Simulation summary

compound	space group	method	remark	elastic constant C11 [GPa]	elastic constant C12 [GPa]	elastic constant C13 [GPa]	elastic constant C33 [GPa]	elastic constant C44 [GPa]
Si5C4Ge	P3m1	PET-OMAD-S (machine-learned potential)	-	325.5	99.97	17.06	149.5	-495.1
BaCaO2	R-3m	PBE+D3(BJ)	doubtful: the cell is unstable against strain in DFT	61.27	23.15	26.42	152.5	-42.33
Hf2ZrSnS8	I-42m	GGA-PBE	doubtful: the cell is unstable against strain in DFT	151.5	90.69	49.96	146.4	-25.01
SnPI	P3m1	vdW-DF2	doubtful: the cell is unstable against strain in DFT	26.81	48.48	16.96	26.88	-42.65